crystal, case, method, remark, result
TiN(111) + 1 ML O (next-layer N sites) + 1/3 ML H (on O), "reaction O-H* + Mo(C6H6)2 → O-Mo(C6H6)(C6H6·H)*, 0.93 nm² cell", rev-vdW-DF2//r²SCAN+rVV10, r2SCAN+rVV10 missed its lab check on barriers; a lower path may exist; a structure isn't fully relaxed; the path was followed in a higher electronic state, apparent activation energy relative to the separated reactants 1.02 eV
Mo(110) + (2×1)-O(3-fold hollow) at θ = 1/2, "reaction MoO2Cl2 → MoO2Cl* + Cl* at a full inhibitor layer of aniline (bound by aniline → C6H6N* + ½ H2; 3.9 per nm²), 1.82 nm² cell", r²SCAN+rVV10, "not checked against measurements; the inhibitors move aside, over an unknown barrier; the top may be a constrained point on the way into the layer", "apparent activation energy relative to the separated reactants 0.16 eV; shift of the transition-state energy by the inhibitor, inhibited less uninhibited surface, each at its best site 2.29 eV"
clean Cu(111) surface, "reaction Hf(NMe2)4 → Hf(NMe2)3* + NMe2* (Hf(NMe2)4 = tetrakis(dimethylamido)hafnium) at a full inhibitor layer of 1,3-diisopropylimidazol-2-ylidene (bound by IiPr → IiPr*; 1.3 per nm²), 1.48 nm² cell", optB88-vdW//r²SCAN+rVV10, "not checked against measurements; an unconfirmed saddle; the inhibitors move aside, over an unknown barrier", apparent activation energy relative to the separated reactants 1.71 eV; activation barrier relative to the adsorbed state 2.85 eV
methylated amorphous SiO2 with 2.8 × 10¹⁴ Si-CH3/cm² and 1.4 × 10¹⁴ OH/cm² (SiOCH model), "reaction O-[C3H9Si]* + AlH3(NMe3) → O-AlH2(NMe3)* + [C3H9Si]H (AlH3(NMe3) = trihydrido(trimethylamine)aluminium) at a full inhibitor layer of (dimethylamino)trimethylsilane (bound by SiMe3(NMe2) + H* → SiC3H9* + C2H7N; 0.7 per nm²), 1.45 nm² cell", rev-vdW-DF2//r²SCAN+rVV10, not checked against measurements; an unconfirmed saddle; one patch of a glass that a learned potential made; the slab may have a lower form, apparent activation energy relative to the separated reactants 0.36 eV; activation barrier relative to the adsorbed state 0.85 eV
amorphous HfO2 surface with an OH density of 6.7 nm⁻², "reaction O-[C6H12BO2]* + Hf(NMe2)4 → O-Hf(NMe2)3* + [C6H12BO2]NMe2 (Hf(NMe2)4 = tetrakis(dimethylamido)hafnium) at a full inhibitor layer of pinacolborane (bound by HBpin + H* → BC6H12O2* + H2; 3.3 per nm²), 1.19 nm² cell", optB88-vdW//r²SCAN+rVV10, "not checked against measurements; from a constrained structure, not a true saddle; one patch of a glass that a learned potential made", apparent activation energy relative to the separated reactants 5.82 eV; activation barrier relative to the adsorbed state 6.76 eV
"Cu2O(100) with 5.6 bridging OH per nm² (a model of copper's native oxide), carrying the product of Mo(cht)(CO)3 → Mo(cht)(CO)2* + CO", "reaction Mo(cht)(CO)2* + H2 → Mo(cht)(CO)(H2)* + CO, 1.43 nm² cell", HSE06-D3(BJ)//r²SCAN+rVV10, not checked against measurements; an unconfirmed saddle, apparent activation energy relative to the separated reactants 1.40 eV
"hydroxylated hexagonal La2O3(0001), with 10.0 OH per nm²", "reaction [C4H9S]* + Hf(NMe2)4 → NMe2* + [C4H9S]Hf(NMe2)3 (Hf(NMe2)4 = tetrakis(dimethylamido)hafnium) at a full inhibitor layer of butanethiol (bound by BuSH + OH* → C4H9S* + H2O; 5.8 per nm²), 1.20 nm² cell", HSE06-D3(BJ)//r²SCAN+rVV10, "not checked against measurements; from a constrained structure, not a true saddle; the slab has a lower form; the surface has many forms, and lower ones may exist", apparent activation energy relative to the separated reactants 8.91 eV; activation barrier relative to the adsorbed state 9.52 eV
"hydroxylated wurtzite ZnO(0001), with 5.6 bridging OH per nm²", "reaction O-[C3H9Si]* + MoO2Cl2 → O-MoOCl2(O[C3H9Si])* at a full inhibitor layer of (dimethylamino)trimethylsilane (bound by SiMe3(NMe2) + H* → SiC3H9* + C2H7N; 2.8 per nm²), less one molecule per cell,, 1.44 nm² cell", optB88-vdW//r²SCAN+rVV10, not checked against measurements; an unconfirmed saddle; other bonds change too; the polar slab has an unscreened field, apparent activation energy relative to the separated reactants -0.01 eV; activation barrier relative to the adsorbed state 2.23 eV
uncovered cubic TaN(100) in a distorted form, "reaction Hf(NMe2)4 → C8H23HfN4* + H* (by C-H scission, on the surface's metal atoms; Hf(NMe2)4 = tetrakis(dimethylamido)hafnium) at a full inhibitor layer of bis(dimethylamino)dimethylsilane (bound by SiMe2(NMe2)2 → SiC4H12N* + C2H6N*; 1.3 per nm²), 1.54 nm² cell", optB88-vdW//r²SCAN+rVV10, not checked against measurements; its electronic state is in doubt; the ideal slab's distortion is peculiar to this cell, "apparent activation energy relative to the separated reactants 0.31 eV; activation barrier relative to the adsorbed state 1.35 eV; shift of the transition-state energy by the inhibitor, inhibited less uninhibited surface, each at its best site 3.27 eV"
non-crystalline Si3N4 with 4.3 surface NH2 and 4.3 surface NH per square nanometer, "reaction C8H18O3P* + H2 → OctPO3H2 + H* at a full inhibitor layer of octylphosphonic acid (bound by OctPO3H2 + NH2* → PC8H18O3* + NH3; 4.3 per nm²), 1.16 nm² cell", HSE06-D3(BJ)//r²SCAN+rVV10, r2SCAN+rVV10 missed its lab check on layers' densities and losses; its edge-sharing tetrahedra may be unusually reactive; one patch of a glass that a learned potential made; the slab has a lower form, "apparent activation energy relative to the separated reactants 2.62 eV; largest local barrier along the path, from an on-path minimum 2.35 eV; E(adsorbed products) − E(separated reactants) 1.01 eV; energy of the separated products relative to the separated reactants 3.20 eV; desorption energy of the gaseous by-product 2.19 eV"
clean Ru(0001) surface, "reaction Ru(acac)3 → C15H20O6Ru* + H* (by C-H scission; Ru(acac)3 = tris(acetylacetonato)ruthenium) at a full inhibitor layer of aniline (bound by aniline → C6H6N* + ½ H2; 1.9 per nm²), 1.57 nm² cell", optB88-vdW//r²SCAN+rVV10, not checked against measurements; the top may be a constrained point on the way into the layer, "apparent activation energy relative to the separated reactants -0.79 eV; shift of the transition-state energy by the inhibitor, inhibited less uninhibited surface, each at its best site 1.93 eV"
"amorphous WO3 with 4.1 OH per nm² (a model of tungsten's native oxide), carrying the product of O-H* + Mo(MeCp)(CO)2(NO) → O-Mo(CO)2(NO)* + MeCpH", "reaction Mo(CO)2(NO)* + H2 → Mo(CO)(NO)(H2)* + CO, 1.46 nm² cell", HSE06-D3(BJ)//r²SCAN+rVV10, "not checked against measurements; an approximate top, which may be no true saddle; one patch of a glass that a learned potential made; the precursor's own reaction is doubtful", apparent activation energy relative to the separated reactants 0.95 eV
dimerized Si(100)-(2×1) surface saturated with one Cl atom per dimer atom, "reaction RuO4 → RuO3* + O* (opening one of the surface's Si-Si bonds, with one of its O inserted into a bond of the surface), 1.18 nm² cell", rev-vdW-DF2//r²SCAN+rVV10, r2SCAN+rVV10 missed its lab check on barriers; a higher saddle may lie on the way; a structure isn't fully relaxed, apparent activation energy relative to the separated reactants -2.97 eV
"Si0.5Ge0.5(100) with OH on each dimer's Si and H on its Ge, on alternate sides of the row", "reaction Ge-H* + Ru(tmm)(CO)3 → Ge-Ru(CO)3(tmm·H)* (Ru(tmm)(CO)3 = tricarbonyl(trimethylenemethane)ruthenium) at a full inhibitor layer of (dimethylamino)trimethylsilane (bound by SiMe3(NMe2) + H* → SiC3H9* + C2H7N; 3.3 per nm²), 1.22 nm² cell", optB88-vdW//r²SCAN+rVV10, "not checked against measurements; a structure isn't fully relaxed; from a constrained structure, not a true saddle; one random arrangement of the alloy", "apparent activation energy relative to the separated reactants 4.09 eV; activation barrier relative to the adsorbed state 4.71 eV; shift of the transition-state energy by the inhibitor, inhibited less uninhibited surface, each at its best site 3.21 eV"
amorphous Al2O3 surface with an OH density of 7.2 nm⁻², "reaction O-H* + WCl5 → O-WCl4* + HCl at a full inhibitor layer of bis(dimethylamino)dimethylsilane (bound by SiMe2(NMe2)2 + H* → SiC4H12N* + C2H7N; 1.8 per nm²), 1.11 nm² cell", optB88-vdW//r²SCAN+rVV10, not checked against measurements; one patch of a glass that a learned potential made; the slab has a lower form; the top may be a constrained point on the way into the layer, "apparent activation energy relative to the separated reactants -0.48 eV; shift of the transition-state energy by the inhibitor, inhibited less uninhibited surface, each at its best site 0.92 eV"
bare Pt(111), "reaction Hf(NMe2)4 → Hf(NMe2)3* + NMe2* (Hf(NMe2)4 = tetrakis(dimethylamido)hafnium) at a full inhibitor layer of butylphosphonic acid (bound by BuPO3H2 → PC4H10O3* + ½ H2; 4.8 per nm²), 1.67 nm² cell", r²SCAN+rVV10, "not checked against measurements; a surface atom is drawn up, over an unknown barrier; from a constrained structure, not a true saddle; the inhibitors move aside, over an unknown barrier", "apparent activation energy relative to the separated reactants 2.58 eV; activation barrier relative to the adsorbed state 3.77 eV; shift of the transition-state energy by the inhibitor, inhibited less uninhibited surface, each at its best site 5.96 eV"
clean W(110) surface, "reaction Hf(NMe2)4 → C8H23HfN4* + H* (by C-H scission; Hf(NMe2)4 = tetrakis(dimethylamido)hafnium) at a full inhibitor layer of (dimethylamino)dimethyl(octyl)silane (bound by SiMe2(nOct)(NMe2) → SiC11H26N* + CH3*; 1.3 per nm²), 1.48 nm² cell", optB88-vdW//r²SCAN+rVV10, not checked against measurements, "apparent activation energy relative to the separated reactants 0.07 eV; shift of the transition-state energy by the inhibitor, inhibited less uninhibited surface, each at its best site 3.00 eV"
clean CoSi2(111) surface with Si-Co-Si trilayer termination, "reaction [C6H6N]* + Ru(tmm)(CO)3 → [C6H6N]Ru(tmm)(CO)2* + CO (Ru(tmm)(CO)3 = tricarbonyl(trimethylenemethane)ruthenium) at a full inhibitor layer of aniline (bound by aniline → C6H6N* + H*; 3.6 per nm²), less one molecule per cell,, 1.10 nm² cell", r²SCAN+rVV10, "not checked against measurements; a lower path may exist; from a constrained structure, not a true saddle", apparent activation energy relative to the separated reactants 1.65 eV
"bare NiSi(010), in the setting Pnma, whose b is the shortest axis", "reaction Hf(NMe2)4 → Hf(NMe2)3* + NMe2* (Hf(NMe2)4 = tetrakis(dimethylamido)hafnium) at a full inhibitor layer of butanethiol (bound by BuSH → C4H9S* + H*; 4.4 per nm²), 1.13 nm² cell", optB88-vdW//r²SCAN+rVV10, "not checked against measurements; from a constrained structure, not a true saddle; the slab has a lower form", "apparent activation energy relative to the separated reactants 3.49 eV; shift of the transition-state energy by the inhibitor, inhibited less uninhibited surface, each at its best site 5.49 eV"